r2SCAN+rVV10 gives a free-standing (100) slab of polar orthorhombic (Pca21) ZrO2 with 6 cation layers (polar axis c, 1×2 cell, bare, doped with 1 N for O and 1 F for O per 51 Å² cell, dopants in the outermost cation layer) (remark: this method missed its lab check; the doped film is only metastable with the dopants in the middle) a segregation energy relative to the middle of the film (negative if favorable) of -0.812 eV per N.

r2SCAN+rVV10 gives an unsupported 6-cation-layer Hf0.5Zr0.5O2 (111) slab cleaved from the monoclinic P21/c phase (Hf and Zr in alternate planes, bare, doped with 2 N for O and 1 O vacancy per 49 Å² cell, dopants in the second cation layer) (remark: this method missed its lab check; includes a lasting rearrangement of the host) a segregation energy relative to the middle of the film (negative if favorable) of -0.395 eV per N.